Calculated properties

a-SiO₂ (4.1 OH/nm²), C atom (in a molecule with no bond to the surface; bonded to 3 F and C; one of 2 alike) of intact adsorbed hexafluoroacetylacetone (enol), θ = 0.69 nm⁻²
functional: PBEsol ΔSCF on r²SCAN+rVV10 geometries
remark: not checked against measurements; one small patch, and a learned potential made the glass; the surface is metastable, as it has a lower form
core-level C 1s binding-energy shift relative to C bonded to 3 F and C in gaseous Hhfac, a mean over 2 such atoms: -0.57 eV

bare monoclinic HfO2(-111), C atom (in C5H7O2; bonded to 3 H and C; one of 2 alike) of reacted acetylacetone (enol) (split into C5H7O2 (on Hf) and H (on O)), coverage 0.76 per nm²
functional: HSE06 ΔSCF on r²SCAN+rVV10 geometries
remark: not checked against measurements; other products may be lower
carbon 1s core-level shift relative to C bonded to 3 H and C in acetylacetone vapour, averaged over 2 such atoms: -0.79 eV